First-principles data

IrCo5Ni in I4mm | r2SCAN-L (remark: doubtful: it includes the strain energy of another functional's geometry) | formation energy 0.07 eV/atom
HfSbSe4 in C2/m | DFT (r2SCAN) (remark: doubtful: it includes the strain energy of another functional's geometry) | formation energy -0.84 eV/atom